Simulation summary

BaCaWO3F4 (space group Cc) / r2SCAN (remark: doubtful: it includes the strain energy of another functional's geometry) / alloy formation enthalpy from the Cc parent compounds Ba2WO3F4 and Ca2WO3F4 -16.53 meV per atom